Formula	Case	Functional	Remark	Desorption energy (E_des) of the etch product [eV]
fivefold-coordinated site on CrF3(01-12)	reaction Cr(acac)* + 2 F* → Cr vacancy + CrF2(acac)(g) at a top Cr atom (originally bonded to 5 F), 1.27 nm² cell	RPBE//r2SCAN+rVV10	not checked against measurements; includes a rearrangement of the surface	2.88
(110) MgF2	reaction Mg(NMe3)* + 2 F* → Mg vacancy + MgF2(NMe3)(g) at a top Mg atom (originally bonded to 5 F), 1.58 nm² cell	RPBE//r2SCAN+rVV10	not checked against measurements	3.67
α-AlF3(11-20) slab	reaction Al(NMe2)3* → Al vacancy + Al(NMe2)3(g) at a top Al atom (originally bonded to 5 F), 1.39 nm² cell	r2SCAN+rVV10	not checked against measurements; a state may be metastable	3.50
GaF3(01-12) at its fivefold site	reaction Ga(acnac)* + 2 F* → Ga vacancy + GaF2(acnac)(g) (acnac = 4-iminopent-2-en-2-olate) at a top Ga atom (originally bonded to 5 F), 2.01 nm² cell	ωB97M-V//r2SCAN+rVV10	not checked against measurements	4.78
NiCl2(10-14) with one added NiCl2 unit	reaction NiH* + Cl* → NiHCl(g) at the added Ni atom (originally bonded to 4 Cl), 1.44 nm² cell	r2SCAN+rVV10	not checked against measurements; another spin state is close in energy	1.66
β-ZrF4(100)	reaction Zr(CF3COO)2* + 2 F* → Zr vacancy + ZrF2(CF3COO)2(g) at a top Zr atom (originally bonded to 6 F), 1.54 nm² cell	r2SCAN+rVV10	not checked against measurements	4.32
amorphous SiO2 with 1.4 free OH per nm²	reaction Si(OCH3)4* + 4 H* (on O) → Si vacancy holding 4 H + Si(OCH3)4(g) at a top Si atom (originally bonded to 4 O), 1.45 nm² cell	ωB97M-V//r2SCAN+rVV10	not checked against measurements; a state may be metastable; another Si also takes a fifth neighbour, which the equation doesn't show; one patch of a glass that a learned potential made; the site is in a strained three-membered ring; the surface is metastable, as it has a lower form	1.78
YF3(010)	reaction Y(CO)* + 3 F* → Y vacancy + YF3(CO)(g) at a top Y atom (originally bonded to 8 F), 1.66 nm² cell	ωB97M-V//r2SCAN+rVV10	not checked against measurements	6.58